Calculated properties

fluorinated monoclinic ZrO2(-111), with 18.0 F per nm², ligand transfer F* + TiCl4 → Cl* + TiFCl3, which hands Cl to a top Zr atom (originally bonded to 5 F and 3 O; already with 2 Cl in place of as many F), 1.33 nm² cell by rev-vdW-DF2//r2SCAN+rVV10 (remark: r2SCAN+rVV10 missed its lab check on barriers; a lower path may exist; other bonds change too; the ligand ends on another atom; the products lie above the transition state; the saddle covers only part of the step; the starting surface has a lower form; the surface is metastable, as it has a lower form) => effective barrier including desorption, defined as the largest rise from any state to a later state 1.02 eV
sulfur outdiffusion at the palladium (111) surface, 1.7 S atoms/nm², from its most stable site 2.15 to 4.3 Å deep to that up to 2.15 Å deep by RPBE on rescaled rev-vdW-DF2 geometries (remark: not checked against measurements; the saddle leads to a state with a displaced host atom) => E_a (overall, without ZPE) 0.63 eV
outward hopping of N atoms at the Ti5Si3(0001) surface with Si/Ti termination, 2.1 N atoms/nm², from its most stable site up to 2.15 Å deep to that on the surface by r2SCAN+rVV10 on rescaled rev-vdW-DF2 geometries (remark: not checked against measurements; the slab may have a lower magnetic state) => E_a (overall, without ZPE) 2.33 eV
low-cristobalite SiO2(101) carrying 4.9 single (Q³) SiOH groups per 100 Å², reaction O-H* + Ta(NtBu)(NEtMe)3 → O-Ta(NtBu)(NEtMe)2* + HNEtMe (first ligand exchange), 1.63 nm² cell by RPBE//r2SCAN+rVV10 (remark: r2SCAN+rVV10 missed its lab check on barriers; no saddle was found; the barrier from the intact adsorbed state is unknown) => overall barrier for reaction and desorption, taken as the largest uphill energy difference from any earlier to any later state 0.17 eV
dimerized Si(100)-(2×1), θ(H) = 1 ML, one H on every dimer atom, reaction Si-H* + Cu(dmap)2 → Si-Cu(dmap)* + Hdmap (ligand exchange on a hydrogen-ended surface; dmap = 1-dimethylamino-2-propoxo), 1.18 nm² cell by HSE06-D3(BJ)//r2SCAN+rVV10 with a ωB97M-V cluster correction (remark: not checked against measurements; a lower path may exist; the saddle may be that of another motion) => energetic span of the reaction path, desorption included (largest rise from any state to a later one) 1.29 eV
inward diffusion of N at the Sc-terminated ScSi(010) surface, axes c < a < b, the most weakly bound atom of an adsorbed layer of 10.3 N atoms/nm² (6 per cell), with the others left on the surface, from its most stable site on the surface to that up to 2.15 Å deep by rev-vdW-DF2 (remark: not checked against measurements) => E_a (overall, without ZPE) 1.71 eV, zero-point energy correction to the barrier -0.02 eV, attempt frequency at 300 °C 7.2e+12 s⁻¹
S in-diffusion at Al-terminated Al3Ta(110), 1.4 S atoms/nm², from its most stable site on the surface to that 2.15 to 5 Å deep by r2SCAN+rVV10 on rescaled rev-vdW-DF2 geometries (remark: not checked against measurements; the saddle leads to a state with a displaced host atom) => E_a (overall, without ZPE) 6.73 eV
inward migration of O at Si-terminated C49-TiSi2(021), axes a < c < b, the most weakly bound atom of an adsorbed layer of 4.9 O atoms/nm² (4 per cell), with the others left on the surface, from its most stable site on the surface to that up to 2.37 Å deep by BEEF-vdW on rescaled rev-vdW-DF2 geometries (remark: not checked against measurements; the real surface would probably be partly covered by its own adatoms) => E_a (overall, without ZPE) 2.21 eV
β-Si3N4(0001) surface with 6.0 Si-H and 6.0 NH groups per nm², etch step (*N)2(*NH)SiH + HF(g) + HF(g) → (*N)(*NH)SiHF + *NH + HF(g) (HF breaking the Si-N back bond (to *N), with a second HF as the proton's relay), 1.50 nm² cell by RPBE//r2SCAN+rVV10 (remark: r2SCAN+rVV10 missed its lab check on barriers; a better way to the gas may need less) => overall reaction barrier, taken as the greatest climb from any state to a later one on the energy profile including desorption 1.10 eV
LiF(100), ligand transfer F* + SiHCl(CH3)2 → Cl* + SiHF(CH3)2, which hands Cl to a top Li atom (originally bonded to 5 F), 1.18 nm² cell by HSE06-D3(BJ)//r2SCAN+rVV10 (remark: r2SCAN+rVV10 missed its lab check on barriers; the product has a lower form; the saddle covers only part of the step) => effective barrier including desorption, defined as the largest rise from any state to a later state 2.05 eV
hydroxylated α-Al2O3(0001) surface (15.3 bridging OH nm⁻²), reaction O-H* + Mn(iPr-amd)2 → O-Mn(iPr-amd)* + HiPr-amd (first ligand exchange; iPr-amd = N,N'-diisopropylacetamidinato), 1.37 nm² cell by r2SCAN+rVV10 (remark: this method missed its lab check on barriers) => energetic span of the reaction path, desorption included (largest rise from any state to a later one) 1.05 eV